First-principles data

InAlGa2P2Sb2 (P1) by HSE (remark: doubtful: it includes the strain energy of another functional's geometry) → InGa3P2Sb2–InAl3P2Sb2 mixing energy (C2 endmembers as reference) 0.990 meV/atom